GaAlF4 in C2/m / r2SCAN+rVV10 / field gradient Vzz (Ga) -6.56 ×10²¹ V/m² / field gradient's asymmetry (Ga) 0.87 / quadrupole coupling size (Ga) 27.1 MHz / highest NQR line (Ga) 15.2 MHz / field gradient Vzz (Al) -1.64 ×10²¹ V/m² / field gradient's asymmetry (Al) 0.30
Na2FeReO6 in R-3 / r2SCAN+U / field gradient Vzz (Re) 1.59 ×10²¹ V/m² / field gradient's asymmetry (Re) 0.29 / quadrupole coupling size (Re) 74.8 MHz / highest NQR line (Re) 22.1 MHz / field gradient Vzz (O) 4.23 ×10²¹ V/m² / field gradient's asymmetry (O) 0.15
Ca2Ni2Au in Immm / r2SCAN meta-GGA / field gradient Vzz (Ca) -2.33 ×10²¹ V/m² / field gradient's asymmetry (Ca) 0.57 / quadrupole coupling size (Ca) 2.30 MHz / highest NQR line (Ca) 0.475 MHz / field gradient Vzz (Ni) 2.10 ×10²¹ V/m² / field gradient's asymmetry (Ni) 0.24
BiGaRuO6 in P42nm / r2SCAN meta-GGA / field gradient Vzz (Bi) 17.2 ×10²¹ V/m² / field gradient's asymmetry (Bi) 0.09 / quadrupole coupling size (Bi) 175 MHz / highest NQR line (Bi) 29.2 MHz / field gradient Vzz (Ga) -3.16 ×10²¹ V/m² / field gradient's asymmetry (Ga) 0.11
Cu(BF4)F in P4/n / r2SCAN+U / field gradient Vzz (Cu) 27.0 ×10²¹ V/m² / field gradient's asymmetry (Cu) 0.00 / quadrupole coupling size (Cu) 144 MHz / highest NQR line (Cu) 71.8 MHz / field gradient Vzz (B) 0.138 ×10²¹ V/m² / field gradient's asymmetry (B) 0.00
C22H32F12N8P2Pd in P-1 / r2SCAN+rVV10 / field gradient Vzz (P) 0.21 ×10²¹ V/m² / field gradient's asymmetry (P) 0.91
Mg4NiAu3 in P4/mmm / r2SCAN meta-GGA / field gradient Vzz (Ni) 0.30 ×10²¹ V/m² / field gradient's asymmetry (Ni) 0.00 / quadrupole coupling size (Ni) 1.16 MHz / highest NQR line (Ni) 0.580 MHz
NaEr(SO4)2 in P21/m / r2SCAN meta-GGA / field gradient Vzz (Na) -1.40 ×10²¹ V/m² / field gradient's asymmetry (Na) 0.84 / quadrupole coupling size (Na) 3.51 MHz / highest NQR line (Na) 1.95 MHz
CsZn4SbO7 in P63mc / r2SCAN meta-GGA / field gradient Vzz (Cs) -0.107 ×10²¹ V/m² / field gradient's asymmetry (Cs) 0.00 / quadrupole coupling size (Cs) 0.0089 MHz / highest NQR line (Cs) 0.0019 MHz / field gradient Vzz (Sb) 0.58 ×10²¹ V/m² / field gradient's asymmetry (Sb) 0.00
C2H6MnO6S in Fddd / r2SCAN+U+rVV10 / field gradient Vzz (Mn) 1.77 ×10²¹ V/m² / field gradient's asymmetry (Mn) 0.20 / quadrupole coupling size (Mn) 14.2 MHz / highest NQR line (Mn) 4.21 MHz / field gradient Vzz (C) 4.34 ×10²¹ V/m² / field gradient's asymmetry (C) 0.22
Rb3PaSn2Te6 in C2/m / r2SCAN+rVV10 / field gradient Vzz (Pa) 11.7 ×10²¹ V/m² / field gradient's asymmetry (Pa) 0.10 / field gradient Vzz (Sn) -1.96 ×10²¹ V/m² / field gradient's asymmetry (Sn) 0.12
PbInI3 in R-3 / r2SCAN+rVV10 / field gradient Vzz (Pb) -0.48 ×10²¹ V/m² / field gradient's asymmetry (Pb) 0.00 / field gradient Vzz (In) -0.51 ×10²¹ V/m² / field gradient's asymmetry (In) 0.00 / quadrupole coupling size (In) 9.54 MHz / highest NQR line (In) 1.59 MHz
Rh2BiSb in P-6m2 / r2SCAN meta-GGA / field gradient Vzz (Sb) 8.19 ×10²¹ V/m² / field gradient's asymmetry (Sb) 0.00 / quadrupole coupling size (Sb) 108 MHz / highest NQR line (Sb) 32.3 MHz
Ca6ThTe8 in Fm-3m / r2SCAN+rVV10 / field gradient Vzz (Ca) 0.039 ×10²¹ V/m² / field gradient's asymmetry (Ca) 0.28 / quadrupole coupling size (Ca) 0.039 MHz / highest NQR line (Ca) 0.008 MHz / field gradient Vzz (Th) 0.00 ×10²¹ V/m²
YMgIn in P-62m / r2SCAN meta-GGA / field gradient Vzz (Y) -5.75 ×10²¹ V/m² / field gradient's asymmetry (Y) 0.98 / field gradient Vzz (Mg) 0.23 ×10²¹ V/m² / field gradient's asymmetry (Mg) 0.44 / quadrupole coupling size (Mg) 1.10 MHz / highest NQR line (Mg) 0.319 MHz
C3H5BrCuN3S in P21/c / r2SCAN+rVV10 / field gradient Vzz (Cu) -2.43 ×10²¹ V/m² / field gradient's asymmetry (Cu) 0.88 / quadrupole coupling size (Cu) 12.9 MHz / highest NQR line (Cu) 7.24 MHz / field gradient Vzz (S) 21.5 ×10²¹ V/m² / field gradient's asymmetry (S) 0.38
C15H14BrN3O4 in P21 / r2SCAN+rVV10 / field gradient Vzz (Br) 6.08 ×10²¹ V/m² / field gradient's asymmetry (Br) 0.60 / quadrupole coupling size (Br) 45.4 MHz / highest NQR line (Br) 24.0 MHz
Ba2FeSbSe5 in Pnma / r2SCAN+rVV10 / field gradient Vzz (Sb) -17.6 ×10²¹ V/m² / field gradient's asymmetry (Sb) 0.29 / quadrupole coupling size (Sb) 231 MHz / highest NQR line (Sb) 68.3 MHz
Sr2PaScSb4 in P2/m / r2SCAN+rVV10 / field gradient Vzz (Sc) 0.087 ×10²¹ V/m² / field gradient's asymmetry (Sc) 0.84 / quadrupole coupling size (Sc) 0.464 MHz / highest NQR line (Sc) 0.092 MHz
PbGe4Se5 in C2/m / r2SCAN meta-GGA / field gradient Vzz (Pb) -1.20 ×10²¹ V/m² / field gradient's asymmetry (Pb) 0.89
YCoZn in Pnma / r2SCAN meta-GGA / field gradient Vzz (Y) 2.72 ×10²¹ V/m² / field gradient's asymmetry (Y) 0.03 / field gradient Vzz (Co) -1.09 ×10²¹ V/m² / field gradient's asymmetry (Co) 0.95 / quadrupole coupling size (Co) 11.1 MHz / highest NQR line (Co) 2.14 MHz
BaPd2As in I41/amd / r2SCAN+rVV10 / field gradient Vzz (Ba) 9.38 ×10²¹ V/m² / field gradient's asymmetry (Ba) 0.00 / quadrupole coupling size (Ba) 53.5 MHz / highest NQR line (Ba) 26.8 MHz / field gradient Vzz (As) -4.28 ×10²¹ V/m² / field gradient's asymmetry (As) 0.00
ZrPt5Zn4 in P4/mmm / r2SCAN meta-GGA / field gradient Vzz (Zr) -3.81 ×10²¹ V/m² / field gradient's asymmetry (Zr) 0.00 / quadrupole coupling size (Zr) 16.2 MHz / highest NQR line (Zr) 4.86 MHz
lead bismuth oxybromide in Cmcm / r2SCAN meta-GGA / field gradient Vzz (Pb) -8.03 ×10²¹ V/m² / field gradient's asymmetry (Pb) 0.44 / field gradient Vzz (Bi) -32.4 ×10²¹ V/m² / field gradient's asymmetry (Bi) 0.24 / quadrupole coupling size (Bi) 330 MHz / highest NQR line (Bi) 54.8 MHz
Pd3CuGe2 in Ibam / r2SCAN meta-GGA / field gradient Vzz (Cu) -3.22 ×10²¹ V/m² / field gradient's asymmetry (Cu) 0.05 / quadrupole coupling size (Cu) 17.1 MHz / highest NQR line (Cu) 8.57 MHz / field gradient Vzz (Ge) -5.61 ×10²¹ V/m² / field gradient's asymmetry (Ge) 0.76
W7Mo in R-3m / r2SCAN meta-GGA / field gradient Vzz (Mo) 0.83 ×10²¹ V/m² / field gradient's asymmetry (Mo) 0.00 / quadrupole coupling size (Mo) 0.443 MHz / highest NQR line (Mo) 0.133 MHz
Rb2K2ZnP2 in R-3m / r2SCAN+rVV10 / field gradient Vzz (P) 1.83 ×10²¹ V/m² / field gradient's asymmetry (P) 0.00
C14H13ClHgN4O3 in Cc / r2SCAN+rVV10 / field gradient Vzz (Cl) 23.5 ×10²¹ V/m² / field gradient's asymmetry (Cl) 0.03 / quadrupole coupling size (Cl) 46.4 MHz / highest NQR line (Cl) 23.2 MHz
La2Ga in Immm / r2SCAN meta-GGA / field gradient Vzz (La) 14.1 ×10²¹ V/m² / field gradient's asymmetry (La) 0.41 / quadrupole coupling size (La) 70.1 MHz / highest NQR line (La) 14.8 MHz / field gradient Vzz (Ga) 5.38 ×10²¹ V/m² / field gradient's asymmetry (Ga) 0.68
AgGa11Sn in C2/m / r2SCAN meta-GGA / field gradient Vzz (Ag) -4.61 ×10²¹ V/m² / field gradient's asymmetry (Ag) 0.29 / field gradient Vzz (Sn) 14.4 ×10²¹ V/m² / field gradient's asymmetry (Sn) 0.58
Hf3Po2 in I4/mmm / r2SCAN+rVV10 / field gradient Vzz (Po) 25.2 ×10²¹ V/m² / field gradient's asymmetry (Po) 0.00
NaLiPbCl4 in Imma / r2SCAN+rVV10 / field gradient Vzz (Na) 0.41 ×10²¹ V/m² / field gradient's asymmetry (Na) 0.13 / quadrupole coupling size (Na) 1.04 MHz / highest NQR line (Na) 0.522 MHz / field gradient Vzz (Li) -0.053 ×10²¹ V/m² / field gradient's asymmetry (Li) 0.71